r²SCAN run on CaCdZn3Se5 (space group Imm2) finished: D_calc = 4.731 g cm⁻³, average nearest-neighbour interatomic distance = 2.526 Å, cell length a = 4.150 Å, b lattice parameter = 4.150 Å, unit-cell edge length c = 30.30 Å, avg. NN distance at the Ca site (4 neighbors) = 2.798 Å
r²SCAN run on V₂Ta₃ (space group R3̄m) finished: D_calc = 13.21 g cm⁻³, average nearest-neighbour interatomic distance = 2.692 Å, cell length a = 4.514 Å, unit-cell edge length c = 13.78 Å, avg. NN distance at the Ta site (8 neighbors) = 2.788 Å